According to GAM, Ti3Nb3Al2C4 [P3m1, #156] has an E_form of -0.33 eV atom⁻¹.
According to MS2, Ni2GaSi [P4/mmm, #123] (remark: doubtful: it includes the strain energy of another functional's geometry) has an E_form of -0.33 eV atom⁻¹.